Simulation summary

tetragonal Al4Ba in I4/mmm, +1.5% biaxial strain in the (001) plane, other dimensions held / SCAN / calculated energy band gap 0.0 eV
cubic RbTl2AsF6 in Fm-3m, on the lattice of Cs2RbAsF6 / MS-PBEl / calculated energy band gap 2.8 eV